Computed values

Calculations on As2 C1 P1 Ti4 (#164) with r²SCAN yield an ε″ (interband, 0.5 eV) of 33, an ε″ (interband, 0.75 eV) of 29, an ε″ (interband, 1 eV) of 32, an ε″ (interband, 1.25 eV) of 29, an ε″ (interband, 1.5 eV) of 24 and an ε″ (interband, 2 eV) of 18. Calculations on Al4 Ba1 Pd2 Sr1 (#38) with r²SCAN yield an ε″ (interband, 3 eV) of 8.3 and an ε″ (interband, 5 eV) of 4.7. With r²SCAN, we obtain for Ni1 Sr1 Zn2 (#166) an ε″ (interband, 0.5 eV) of 40, an ε″ (interband, 0.75 eV) of 41, an ε″ (interband, 1 eV) of 16, an ε″ (interband, 1.25 eV) of 13, an ε″ (interband, 1.5 eV) of 14 and an ε″ (interband, 2 eV) of 11. Calculations on In1 Mg2 Sn2 (#127) with r²SCAN yield an ε″ (interband, 0.5 eV) of 114, an ε″ (interband, 0.75 eV) of 54, an ε″ (interband, 1 eV) of 34, an ε″ (interband, 1.25 eV) of 37, an ε″ (interband, 1.5 eV) of 51 and an ε″ (interband, 2 eV) of 38.